optB88-vdW gives La2AuGe (space group Amm2, No. 38) a D(E) averaged from about 0.2 eV below to about 0.2 eV above EF of 0.820 states/eV per atom and a Fermi velocity averaged over the Fermi surface of 2.425 10⁵ m/s.
LDA gives Co2LiSn (space group Fm-3m, No. 225) a D(E) averaged from about 0.2 eV below to about 0.2 eV above EF of 0.762 states/eV per atom and a Fermi velocity averaged over the Fermi surface of 3.102 10⁵ m/s.
mBEEF gives SrCaCd (space group P4/nmm) a D(E) averaged from about 0.2 eV below to about 0.2 eV above EF of 0.961 states/eV per atom.
HSE06+D3(BJ) predicts that Ge3S3SeTe2 (space group P31m, No. 157) has a D(E) averaged from about 0.2 eV below to about 0.2 eV above EF of 0.318 states/eV per atom.
HSE06 predicts that SrAgO2 (space group P4/mmm, No. 123) (+0.8% uniaxial strain along [001]) has a D(E) averaged from about 0.2 eV below to about 0.2 eV above EF of 0.125 states/eV per atom, a strain energy Es of 0.377 meV/atom and a σ (uniaxial, tension positive) of 1.076 GPa.
MS2 predicts that MgAgZn2 (space group P4/mmm) (on the lattice of MgPdZn2) has a D(E) averaged from about 0.2 eV below to about 0.2 eV above EF of 0.280 states/eV per atom and a Fermi velocity averaged over the Fermi surface of 11.63 10⁵ m/s.
r²SCAN+SOC predicts that PtRh2Zn (space group Cmmm) has a D(E) averaged from about 0.2 eV below to about 0.2 eV above EF of 0.850 states/eV per atom and a Fermi velocity averaged over the Fermi surface of 4.379 10⁵ m/s.
PBEsol gives ZrNbSn2Sb2 (space group P4mm) a D(E) averaged from about 0.2 eV below to about 0.2 eV above EF of 0.321 states/eV per atom, a G_VRH of 69.11 GPa, a Young's modulus (Voigt–Reuss–Hill average) of 170.5 GPa, a C11 of 177.9 GPa, a C12 of 88.14 GPa and a C13 of 50.70 GPa.
r²SCAN gives Pd5Sn (space group R32, No. 155) a D(E) averaged from about 0.2 eV below to about 0.2 eV above EF of 0.583 states/eV per atom.
HSE06 predicts that NbZn2Ga (space group P4/mmm, No. 123) (-2.25% uniaxial strain along [100]) has a D(E) averaged from about 0.2 eV below to about 0.2 eV above EF of 0.177 states/eV per atom, a Fermi velocity averaged over the Fermi surface of 8.746 10⁵ m/s, a strain energy Es of 4.858 meV/atom and a σ (uniaxial, tension positive) of -4.707 GPa.
LDA (VWN) gives Sr2Ga3Al4Si (space group P-4m2) a D(E) averaged from about 0.2 eV below to about 0.2 eV above EF of 0.248 states/eV per atom.
AM05 predicts that MgZrRu4 (space group F-43m, No. 216) has a D(E) averaged from about 0.2 eV below to about 0.2 eV above EF of 1.139 states/eV per atom.
PBEsol gives ZrVBi (space group I4/mmm, No. 139) (on the lattice of ZrVSb) a D(E) averaged from about 0.2 eV below to about 0.2 eV above EF of 0.616 states/eV per atom.
r²SCAN+D3(BJ) gives VWS3Se (space group P3m1) (on the lattice of TaWS3Se) a D(E) averaged from about 0.2 eV below to about 0.2 eV above EF of 0.168 states/eV per atom, a spin polarisation of the electronic states near the Fermi level of -45.85 % and a largest single-site spin moment (m_max) of 1.014 Bohr magnetons.
r²SCAN+rVV10 predicts that Mn2AlSi (space group I4mm) has a D(E) averaged from about 0.2 eV below to about 0.2 eV above EF of 0.553 states/eV per atom and a Fermi velocity averaged over the Fermi surface of 2.184 10⁵ m/s.
r²SCAN+rVV10+SOC predicts that MoNbCu3Al3 (space group P4mm, No. 99) has a D(E) averaged from about 0.2 eV below to about 0.2 eV above EF of 0.620 states/eV per atom.
r²SCAN+rVV10 gives Sc2NiZn (space group Amm2, No. 38) a D(E) averaged from about 0.2 eV below to about 0.2 eV above EF of 0.784 states/eV per atom and a Fermi velocity averaged over the Fermi surface of 2.711 10⁵ m/s.
optB88-vdW+SOC gives BaSrCaFeS6 (space group F-43m) a D(E) averaged from about 0.2 eV below to about 0.2 eV above EF of 0.804 states/eV per atom, a largest single-site spin moment (m_max) of 1.984 Bohr magnetons and a maximum magnitude of the site-projected orbital moment of 0.056 Bohr magnetons.
HSE06 predicts that Ti2In2N (space group R-3m, No. 166) has a D(E) averaged from about 0.2 eV below to about 0.2 eV above EF of 0.405 states/eV per atom.
r²SCAN predicts that WRuCo2 (space group I-4m2, No. 119) has a D(E) averaged from about 0.2 eV below to about 0.2 eV above EF of 0.875 states/eV per atom, a Fermi velocity averaged over the Fermi surface of 3.570 10⁵ m/s, a spin polarisation of the electronic states near the Fermi level of -36.93 % and a largest single-site spin moment (m_max) of 1.575 Bohr magnetons.
TASK predicts that Nb5Fe (space group P4/mmm, No. 123) (-0.8% biaxial strain in the (001) plane) has a D(E) averaged from about 0.2 eV below to about 0.2 eV above EF of 0.902 states/eV per atom, a spin polarisation of the electronic states near the Fermi level of 10.52 % and a largest single-site spin moment (m_max) of 2.535 Bohr magnetons.
r²SCAN gives TaNi2Al (space group P4/mmm) a D(E) averaged from about 0.2 eV below to about 0.2 eV above EF of 0.681 states/eV per atom.
mBEEF gives PtAl4Ge (space group P4/mmm, No. 123) a D(E) averaged from about 0.2 eV below to about 0.2 eV above EF of 0.224 states/eV per atom.
PBEsol predicts that ScCdPt2In2 (space group P-4m2, No. 115) has a D(E) averaged from about 0.2 eV below to about 0.2 eV above EF of 0.671 states/eV per atom, a G_VRH of 16.62 GPa, a Young's modulus (Voigt–Reuss–Hill average) of 47.33 GPa, a C11 of 136.4 GPa, a C12 of 92.67 GPa and a C13 of 84.87 GPa.